DFT results

amorphous Ga-Zn oxide (Ga:Zn = 1:1), Zn atom (with a share of the trapped electrons; neighbours O at 1.98, 1.98 and 2.29 Å; nearest metal Zn at 2.51 Å; 2.93 Å from the defect) at interstitial H (charge -1; as a hydroxyl; nearest metals Ga at 2.3 Å, Zn at 2.5 Å, Zn at 2.8 Å, Zn at 2.9 Å and Zn at 3.0 Å)
functional: LAK ΔSCF on r2SCAN geometries
remark: not checked against measurements; a learned potential made the glass; metals trap two of the electrons, and in HSE06 such forms are almost never as stable as charge +1; includes a lasting rearrangement of the glass; without the cell's charged background, about 0.2 eV higher per unit of positive charge
XPS chemical shift ΔEb of the Zn 2p level relative to its mean in the defect-free film: 0.05 eV